When UPb3 in Pm-3m is calculated with r2SCAN, the Pb-site Vzz is 42.4 ×10²¹ V/m² and the asymmetry parameter of the electric field gradient at Pb is 0.00.

When Rb2CuSbCl6 in No. 225 is calculated with r2SCAN+rVV10, the Rb-site Vzz is 0.00 ×10²¹ V/m², the Cu-site Vzz is 0.00 ×10²¹ V/m², the Sb-site Vzz is 0.00 ×10²¹ V/m², the Cl-site Vzz is 13.5 ×10²¹ V/m², the asymmetry parameter of the electric field gradient at Cl is 0.00 and the magnitude of CQ(Cl) is 26.7 MHz.

We ran r2SCAN on YMnFeB2 in No. 119 and found that its Fe-site Vzz is 2.45 ×10²¹ V/m², its asymmetry parameter of the electric field gradient at Fe is 0.00, its B-site Vzz is 1.00 ×10²¹ V/m², its asymmetry parameter of the electric field gradient at B is 0.27, its magnitude of CQ(B) is 0.985 MHz and its highest ν_NQR(B) is 0.499 MHz.

When Ca2Pt7AlAs3 in No. 119 is calculated with r2SCAN, the Ca-site Vzz is 1.20 ×10²¹ V/m², the asymmetry parameter of the electric field gradient at Ca is 0.68, the magnitude of CQ(Ca) is 1.19 MHz, the highest ν_NQR(Ca) is 0.242 MHz, the Al-site Vzz is -0.29 ×10²¹ V/m² and the asymmetry parameter of the electric field gradient at Al is 0.00.